{"formula": "ThCr2Si2-type Co2SrP2", "case": "(001) slab, top layer half a layer of Sr, then P", "xc": "r²SCAN", "vertical relaxation of surface strontium (negative towards the centre of the slab) [Å]": -0.33}